DFT results

We ran MS2 on B20 GaPd and found that its P-wave velocity is 4.88 km s⁻¹, its shear wave velocity is 2.47 km s⁻¹ and its Debye temperature θ_D is 338 K.
We ran revTPSS on haydeeite (Cu3MgO6H6Cl2) and found that its P-wave velocity is 4.93 km s⁻¹, its shear wave velocity is 2.80 km s⁻¹ and its Debye temperature θ_D is 414 K.
When CsCl-type cesium iodide (space group Pm-3m) is calculated with LAK, the P-wave velocity is 2.42 km s⁻¹, the shear wave velocity is 1.36 km s⁻¹ and the Debye temperature θ_D is 122 K. Measurements on it find a longitudinal speed of sound of 2.212 km/s (CsCl structure, polycrystal, derived from elastic constants and density, VRH average), a transverse speed of sound of 1.267 km/s (CsCl structure, polycrystal, derived from elastic constants and density, VRH average) and a Debye temperature of 120 K (CsCl type, calorimetric).
We ran rev-vdW-DF2 on spinel V2CuS4 and found that its P-wave velocity is 5.83 km s⁻¹, its shear wave velocity is 2.84 km s⁻¹ and its Debye temperature θ_D is 372 K.